First-principles data

Calculations on a neutral Al vacancy (VAl) (next to 6 Al, 3 Co and 3 Cu) in Co-Cu-Al compound CoCu2Al4 [R-3m, no. 166] (28-atom cell) with DFT (PBEsol) yield an average outward displacement of the defect's nearest neighbors of -0.039 Å and a maximum displacement of a host atom from its unrelaxed position of 0.192 Å.
Calculations on a neutral Hf vacancy in YHfGe [P4/nmm] (24-atom cell) with DFT (PBEsol) yield a mean density of states in a window of roughly ±0.4 eV centred on EF of 0.933 states/eV per atom.
With rev-vdW-DF2, we obtain for the (11-20) surface of tantalum niobium carbide TaNb2C2 [R-3m, no. 166] (6.3 Å film) a mean density of states in a window of roughly ±0.2 eV centred on EF of 0.733 states/eV per atom.
Calculations on TiSn2S2TeSe3 [Cm] with r²SCAN+D3(BJ) yield an E_f of -0.66 eV per atom.
Calculations on the copper bismuth oxide Cu7BiO12 [Im-3, no. 204] with PBEsol+DMFT yield a largest long-lived d-shell local moment in the paramagnetic state of 0.160 Bohr magnetons and a max. d-shell μ_inst of 0.988 Bohr magnetons.
Calculations on a Ru-on-Bi substitution (RuBi) in tellurobismuthite (Bi2Te3) (1 in 14) with DFT-LDA (remark: doubtful: it includes the strain energy of another functional's geometry) yield a ΔE_sub of 1.06 eV.
With DFT (r2SCAN), we obtain for a Pb-on-Mg substitution (PbMg) in Mg-La-Pd compound Mg2LaPd [Cmcm, no. 63] (1 in 12) a cell length a of 4.423 Å, a cell length b of 10.41 Å, a c of 8.297 Å, a mean distance between the dopant and its 12 nearest neighbours of 3.260 Å and a relative change in mean atomic volume of 0.418 %.
Calculations on the Na2CN2(100) surface [C2/m, no. 12] (14.2 Å film) with hybrid DFT (HSE06) yield an electron affinity χ of 1.36 eV.